Calculations on the reaction Cl* + H* → HCl(g) (recombinative desorption; both atoms leave one Ge atom) with both atoms from the first of two neighbouring top atoms that aren't dimerised (GeH-Cl and GeH-H) on 2×1-reconstructed Si(001), otherwise H-terminated (surface cell area 2.36 nm²) with transition-state theory on ωB97M-V//r2SCAN+rVV10 (remark: r2SCAN+rVV10 missed its lab check on barriers) yield a base-10 logarithm of the barrier-crossing rate constant in s⁻¹ at 400 °C of -2.1, a base-10 logarithm of the barrier-crossing rate constant in s⁻¹ at 600 °C of 1.6, a base-10 logarithm of the barrier-crossing rate constant in s⁻¹ at 800 °C of 3.9 and a base-10 logarithm of the barrier-crossing rate constant in s⁻¹ at 1000 °C of 5.5. With transition-state theory on r2SCAN+rVV10, we obtain for the reaction O-H* + SiH3(NEt2) → O-SiH3* + HNEt2 (first ligand exchange) on OH-covered a-SiO2 with 4.1 OH nm⁻² (surface cell area 1.45 nm²) (remark: this method missed its lab check on barriers; one patch of a glass that a learned potential made; the products lie above the transition state) a log10[k(100 °C)/s⁻¹], starting from an intermediate of 8.1, a log10[k(200 °C)/s⁻¹], starting from an intermediate of 8.9, a log10[k(300 °C)/s⁻¹], starting from an intermediate of 9.5 and a log10[k(400 °C)/s⁻¹], starting from an intermediate of 9.9. With transition-state theory on r2SCAN+rVV10, we obtain for the etch step (*Ge)2(*SiH)GeH + HF(g) + HF(g) → (*Ge)2(*SiH)GeF + HF(g) + H2(g) (HF replacing H, with a second HF as the proton's relay) on Si0.5Ge0.5(100)(2×1) with one H per dimer atom (surface unit cell of 1.22 nm²) (remark: this method missed its lab check on barriers; one random arrangement of the alloy) a log10 of the rate coefficient in s⁻¹ for crossing the activation barrier from the adsorbed state, 25 °C of -4.4, a log10 of the rate coefficient in s⁻¹ for crossing the activation barrier from the adsorbed state, 250 °C of 2.4 and a log10 of the rate coefficient in s⁻¹ for crossing the activation barrier from the adsorbed state, 600 °C of 6.0. With transition-state theory on r2SCAN+rVV10, we obtain for the etch step Br2(g) → Br (on 1 Al and 1 N) + Br (on 1 Al) (Br2 breaking its Br-Br bond) on pristine AlN(10-10) (0.93 nm² supercell) (remark: not checked against measurements; a lower path may exist) a log₁₀[k(25 °C)/s⁻¹] for reaction from the adsorbed complex of 11.0, a log₁₀[k(250 °C)/s⁻¹] for reaction from the adsorbed complex of 11.6 and a log₁₀[k(600 °C)/s⁻¹] for reaction from the adsorbed complex of 11.9. With transition-state theory on HSE06-D3(BJ)//r2SCAN+rVV10, we obtain for the etch step (*N)2(*NH)SiF + HF(g) + H2O(g) → (*N)2SiF2···*NH2 + H2O(g) (HF adding across the Si-N back bond (to *NH), with H2O as the proton's relay) on β-Si3N4(0001) with 6.0 F and 6.0 NH per nm² (1.50 nm² cell) (remark: r2SCAN+rVV10 missed its lab check on barriers) a log₁₀[k(25 °C)/s⁻¹] for reaction from the adsorbed complex of -14.2, a log₁₀[k(250 °C)/s⁻¹] for reaction from the adsorbed complex of -4.0 and a log₁₀[k(600 °C)/s⁻¹] for reaction from the adsorbed complex of 1.4. With transition-state theory on rev-vdW-DF2//r2SCAN+rVV10, we obtain for the reaction Al (adatom) + Si (top layer) → Al (top layer) + Si (adatom) (an adatom's exchange into the top layer) on clean 2×1 surface of pseudomorphic Si0.75Ge0.25(001) with the Si in-plane lattice parameter (in-plane strain −1.0%) (surface cell area 2.36 nm²) (remark: not checked against measurements; one random arrangement of the alloy) a base-10 logarithm of the barrier-crossing rate constant in s⁻¹ at 400 °C of 3.6, a base-10 logarithm of the barrier-crossing rate constant in s⁻¹ at 600 °C of 5.7, a base-10 logarithm of the barrier-crossing rate constant in s⁻¹ at 800 °C of 7.0 and a base-10 logarithm of the barrier-crossing rate constant in s⁻¹ at 1000 °C of 8.0. With transition-state theory on rev-vdW-DF2//r2SCAN+rVV10, we obtain for the reaction SiH3CH3(g) → SiH2CH3* + H* (dissociative adsorption; SiH2CH3 goes to the Si atom and H to the Ga atom) at the two atoms of one dimer (bare Si and bare Ga) on clean (001) surface of silicon with 2×1 periodicity (surface cell area 2.36 nm²) (remark: r2SCAN+rVV10 missed its lab check on barriers; a lower path may exist) a lg(k/s⁻¹), adsorbed state → TS, at 800 °C of 9.3 and a lg(k/s⁻¹), adsorbed state → TS, at 1000 °C of 9.8. With transition-state theory on r2SCAN+rVV10, we obtain for the etch step *IrBr + *Br → IrBr2(g) (the Ir is an adatom, and takes Br from the terrace) on Ir(111) with 1.0 Br per nm² on its terrace (1.02 nm² cell) (remark: not checked against measurements; the products lie above the transition state; the saddle may be that of another motion) a log10 of the first-order rate constant k (s⁻¹) for crossing the barrier at 25 °C of 7.1, a log10 of the first-order rate constant k (s⁻¹) for crossing the barrier at 250 °C of 9.4 and a log10 of the first-order rate constant k (s⁻¹) for crossing the barrier at 600 °C of 10.6. With transition-state theory on HSE06-D3(BJ)//r2SCAN+rVV10, we obtain for the reaction PH2C(CH3)3(g) → PHC(CH3)3* + H* (dissociative adsorption; PHC(CH3)3 goes to the Ga atom and H to the As atom) at a threefold atom at the trench's edge and the dimer atom that it bears (bare Ga and bare As) on adsorbate-free GaAs(001)-β2(2×4) (surface cell area 2.55 nm²) (remark: r2SCAN+rVV10 missed its lab check on barriers) a lg(k/s⁻¹), adsorbed state → TS, at 400 °C of 3.2, a lg(k/s⁻¹), adsorbed state → TS, at 550 °C of 5.0 and a lg(k/s⁻¹), adsorbed state → TS, at 700 °C of 6.2. Calculations on the reaction Sn (second layer) + Si (top layer) → Sn (top layer) + Si (second layer) (direct exchange between the top two layers; the two bonded atoms swap places directly, with no adatom or vacancy to help) on H-terminated Si(001)-(2×1) (surface cell area 2.36 nm²) with transition-state theory on HSE06-D3(BJ)//r2SCAN+rVV10 with a ωB97M-V cluster correction (remark: not checked against measurements) yield a base-10 logarithm of the barrier-crossing rate constant in s⁻¹ at 400 °C of -11.1, a base-10 logarithm of the barrier-crossing rate constant in s⁻¹ at 600 °C of -5.3, a base-10 logarithm of the barrier-crossing rate constant in s⁻¹ at 800 °C of -1.7 and a base-10 logarithm of the barrier-crossing rate constant in s⁻¹ at 1000 °C of 0.8. With transition-state theory on r2SCAN+rVV10, we obtain for the reaction SiH3* → SiH2* + H* (decomposition of an adsorbed fragment; the group's H moves to a surface Si atom that is two bonds from its site) at two neighbouring top atoms (Si-SiH3 and bare Si) on otherwise H-covered 4H-SiC(0001) (0.98 nm² cell) (remark: this method missed its lab check on barriers) a base-10 logarithm of the barrier-crossing rate constant in s⁻¹ at 1100 °C of 11.4, a base-10 logarithm of the barrier-crossing rate constant in s⁻¹ at 1350 °C of 11.7 and a base-10 logarithm of the barrier-crossing rate constant in s⁻¹ at 1600 °C of 11.8. Calculations on the reaction O-H* + ZnEt2 → O-ZnEt* + C2H6 (first ligand exchange) on hydroxylated alpha-Al2O3 (0001) surface with 15.3 bridging OH groups per square nanometre (surface cell area 1.37 nm²) with transition-state theory on r2SCAN+rVV10 (remark: this method missed its lab check on barriers) yield a lg(k/s⁻¹), adsorbed state → TS, at 100 °C of 4.8, a lg(k/s⁻¹), adsorbed state → TS, at 200 °C of 6.5, a lg(k/s⁻¹), adsorbed state → TS, at 300 °C of 7.6 and a lg(k/s⁻¹), adsorbed state → TS, at 400 °C of 8.3. With transition-state theory on RPBE//r2SCAN+rVV10, we obtain for the ligand transfer O* + NbCl5 → O-NbCl4* + Cl*, which hands Cl to a top Zn atom (originally bonded to 3 O) on bare wurtzite ZnO(10-10) (1.34 nm² cell) (remark: not checked against measurements; a higher saddle may lie on the way) a log10 of the rate coefficient in s⁻¹ for crossing the activation barrier from the adsorbed state, 150 °C of 11.9 and a log10 of the rate coefficient in s⁻¹ for crossing the activation barrier from the adsorbed state, 250 °C of 12.1. Calculations on the reaction O-H* + ZrCl4 → O-ZrCl3* + HCl (first ligand exchange) on hydroxyl-terminated β-Ga2O3(010), 5.8 terminal OH and 5.8 bridging OH per nm² (surface cell area 1.37 nm²) with transition-state theory on RPBE//r2SCAN+rVV10 (remark: r2SCAN+rVV10 missed its lab check on barriers; other bonds change too; the products lie above the transition state) yield a lg(k/s⁻¹), adsorbed state → TS, at 100 °C of -1.3, a lg(k/s⁻¹), adsorbed state → TS, at 200 °C of 1.6, a lg(k/s⁻¹), adsorbed state → TS, at 300 °C of 3.4 and a lg(k/s⁻¹), adsorbed state → TS, at 400 °C of 4.8. With transition-state theory on HSE06-D3(BJ)//r2SCAN+rVV10, we obtain for the ligand transfer F* + Al(CH3)3 → CH3* + AlF(CH3)2, which hands CH3 to a top Al atom (originally bonded to 5 F) on α-AlF3(11-20) (1.39 nm² cell) (remark: r2SCAN+rVV10 missed its lab check on barriers; a higher saddle may lie on the way; the products lie above the transition state) a log10 of the rate coefficient in s⁻¹ for crossing the activation barrier from the adsorbed state, 150 °C of 10.1, a log10 of the rate coefficient in s⁻¹ for crossing the activation barrier from the adsorbed state, 250 °C of 10.7 and a log10 of the rate coefficient in s⁻¹ for crossing the activation barrier from the adsorbed state, 350 °C of 11.1. With transition-state theory on RPBE//r2SCAN+rVV10, we obtain for the reaction ZnEt* → Zn* + Et* (further dissociation; following ZnEt2 → ZnEt* + Et*; the grafted Zn is bonded to three Mo of the surface) on bare Mo(110) (1.12 nm² cell) (remark: not checked against measurements) a base-10 logarithm of the barrier-crossing rate constant in s⁻¹ at 100 °C of 3.8, a base-10 logarithm of the barrier-crossing rate constant in s⁻¹ at 200 °C of 5.6, a base-10 logarithm of the barrier-crossing rate constant in s⁻¹ at 300 °C of 6.7 and a base-10 logarithm of the barrier-crossing rate constant in s⁻¹ at 400 °C of 7.5. With transition-state theory on RPBE//r2SCAN+rVV10, we obtain for the etch step *NbF + *F → NbF2(g) (the Nb is an adatom, and takes F from the terrace) on F-covered Nb(110) (0.8 F atoms per nm² on the terrace) (surface unit cell of 1.23 nm²) (remark: not checked against measurements; a higher saddle may lie on the way; the products lie above the transition state) a log10 of the first-order rate constant k (s⁻¹) for crossing the barrier at 25 °C of 6.5, a log10 of the first-order rate constant k (s⁻¹) for crossing the barrier at 250 °C of 9.2 and a log10 of the first-order rate constant k (s⁻¹) for crossing the barrier at 600 °C of 10.6. Calculations on the reaction OH* + CF3COOH → O2CCF3* + H2O (surface group's replacement) on hydroxylated rutile SnO2(110), with 4.7 terminal OH and 4.7 bridging OH per nm² (1.29 nm² cell) with transition-state theory on ωB97M-V//r2SCAN+rVV10 (remark: not checked against measurements; sensitive to the slab's thickness) yield a lg(k/s⁻¹), adsorbed state → TS, at 300 °C of 4.0 and a lg(k/s⁻¹), adsorbed state → TS, at 400 °C of 5.2. With transition-state theory on r2SCAN+rVV10, we obtain for the reaction O-H* + ZnEt2 → O-ZnEt* + C2H6 (first ligand exchange) on OH-covered a-InGaZnO4 with 6.9 OH nm⁻² (surface cell area 1.16 nm²) (remark: this method missed its lab check on barriers; one patch of a glass that a learned potential made) a lg(k/s⁻¹), adsorbed state → TS, at 100 °C of 6.7, a lg(k/s⁻¹), adsorbed state → TS, at 200 °C of 8.0, a lg(k/s⁻¹), adsorbed state → TS, at 300 °C of 8.8 and a lg(k/s⁻¹), adsorbed state → TS, at 400 °C of 9.4. With transition-state theory on r2SCAN+rVV10, we obtain for the etch step *RhF2 + *F → RhF3(g) (the Rh is an adatom, and takes F from the terrace) on Rh(111) with 1.0 F per nm² on its terrace (0.99 nm² cell) (remark: not checked against measurements; a higher saddle may lie on the way; r2SCAN+rVV10's magnetism here may be an artefact; the products lie above the transition state) a log10 of the first-order rate constant k (s⁻¹) for crossing the barrier at 25 °C of 5.7, a log10 of the first-order rate constant k (s⁻¹) for crossing the barrier at 250 °C of 8.9 and a log10 of the first-order rate constant k (s⁻¹) for crossing the barrier at 600 °C of 10.6. Calculations on the ligand transfer F* + Al(CH3)3 → CH3* + AlF(CH3)2, which hands CH3 to the added Zr atom (originally bonded to 6 F) on β-phase ZrF4(100) with a single added ZrF4 unit (surface unit cell of 1.54 nm²) with transition-state theory on rev-vdW-DF2//r2SCAN+rVV10 (remark: r2SCAN+rVV10 missed its lab check on barriers; a lower path may exist; the products lie above the transition state) yield a log10 of the rate coefficient in s⁻¹ for crossing the activation barrier from the adsorbed state, 150 °C of 6.4, a log10 of the rate coefficient in s⁻¹ for crossing the activation barrier from the adsorbed state, 250 °C of 7.6 and a log10 of the rate coefficient in s⁻¹ for crossing the activation barrier from the adsorbed state, 350 °C of 8.5. Calculations on the etch step *PtO + *O → PtO2(g) (the Pt is an adatom, and takes O from the terrace) on Pt(111) with 8.4 O per nm² on its terrace (1.07 nm² cell) with transition-state theory on rev-vdW-DF2//r2SCAN+rVV10 (remark: not checked against measurements; the products lie above the transition state; the saddle may be that of another motion) yield a log10 of the first-order rate constant k (s⁻¹) for crossing the barrier at 25 °C of 5.9, a log10 of the first-order rate constant k (s⁻¹) for crossing the barrier at 250 °C of 9.0 and a log10 of the first-order rate constant k (s⁻¹) for crossing the barrier at 600 °C of 10.6. Calculations on the reaction O-H* + MoO2Cl2 → O-MoO2Cl* + HCl (first ligand exchange) on hydroxylated bixbyite Y2O3(111) with 3.1 bridging OH/nm² (surface cell area 1.94 nm²) with transition-state theory on HSE06-D3(BJ)//r2SCAN+rVV10 (remark: r2SCAN+rVV10 missed its lab check on barriers; a higher saddle may lie on the way; a lower path may exist) yield a lg(k/s⁻¹), adsorbed state → TS, at 100 °C of -10.2, a lg(k/s⁻¹), adsorbed state → TS, at 200 °C of -5.2, a lg(k/s⁻¹), adsorbed state → TS, at 300 °C of -2.0 and a lg(k/s⁻¹), adsorbed state → TS, at 400 °C of 0.3. With transition-state theory on r2SCAN+rVV10, we obtain for the reaction O-H* + InMe3 → O-InMe2* + CH4 (first ligand exchange) on hydroxylated MgO(111), with 13.1 bridging OH per nm² (0.91 nm² cell) (remark: this method missed its lab check on barriers) a log10(kf/s⁻¹) at 100 °C starting from the adsorbed pre-reaction complex of 3.5, a log10(kf/s⁻¹) at 200 °C starting from the adsorbed pre-reaction complex of 5.5, a log10(kf/s⁻¹) at 300 °C starting from the adsorbed pre-reaction complex of 6.8 and a log10(kf/s⁻¹) at 400 °C starting from the adsorbed pre-reaction complex of 7.7.